First-principles data

| formula | case | theory | remark | result |
|---|---|---|---|---|
| gaseous SMe | name: methanethiyl radical | PBE0-D3(BJ)//ωB97X-D3(BJ) | not checked against measurements | IP_ad (cation rearranges during geometry optimization) 8.01 eV |
| gaseous Ni(OH)(iPr-amd) | name: (N,N'-diisopropylacetamidinato)(hydroxo)nickel | r²SCAN-D4//ωB97X-D3(BJ) | not checked against measurements; a ground state's spin is unsure | adiabatic ionisation potential (AIP) 7.00 eV |
| gaseous Cr(CO)4(NMe3) | name: tetracarbonyl(trimethylamine)chromium | PBE0-D3(BJ)//ωB97X-D3(BJ) | not checked against measurements; the double hybrid and the other functionals disagree; a ground state's spin is unsure | adiabatic ionisation potential (AIP) 6.74 eV |
| gaseous BPhCl | name: chloro(phenyl)boron | ωB97M-V//ωB97X-D3(BJ) | not checked against measurements | adiabatic ionisation potential (AIP) 6.20 eV |